DFT results

Compound	Case	Theory	Shortest bond from adsorbate N to surface Rh [Å]	N-O bond length within the adsorbate [Å]
NO* on Rh(111) at an acac precoverage of 1.9 nm⁻²	1.57 nm² cell, acac: acetylacetonate	rev-vdW-DF2	2.01	1.21